{"compound": "HfZrO4", "space_group": "Pc, monoclinic", "system": "Ta_Hf-O_i associate, alloy with ordered site occupancies, energetically preferred defect structure taken separately for each charge", "method": "HSE06", "remark": "not checked against measurements", "minimum principal component of the elastic dipole tensor, charge state -1, Fermi level at the valence band maximum (positive for expansion) [eV]": -4.3, "middle eigenvalue of the elastic dipole tensor, charge state -1, EF at the valence band maximum (positive for lattice expansion) [eV]": -0.8, "largest principal value of the elastic dipole tensor in charge state -1 with the Fermi level at the VBM (positive for lattice expansion) [eV]": 13.4}
{"compound": "α-Al2O3", "space_group": "R-3c", "system": "Cl on O's site next to Zr on Al's site, in its lowest form at each charge", "method": "r2SCAN", "remark": "the supercell may bias an open shell's anisotropy; not checked against measurements", "minimum principal component of the elastic dipole tensor, charge state +1, Fermi level at the valence band maximum (positive for expansion) [eV]": 28.2, "middle eigenvalue of the elastic dipole tensor, charge state +1, EF at the valence band maximum (positive for lattice expansion) [eV]": 37.0, "largest principal value of the elastic dipole tensor in charge state +1 with the Fermi level at the VBM (positive for lattice expansion) [eV]": 43.0}